Simulation summary

| formula | space group | functional | remark | result |
|---|---|---|---|---|
| BiMnCrO6 | P42nm | PBE+U | - | ΔH_f -1.73 eV per atom |
| orthorhombic Al3B5N8 | Pmm2 | LDA | doubtful | harmonic average of the effective mass of holes over crystal directions 1.120 m_0 |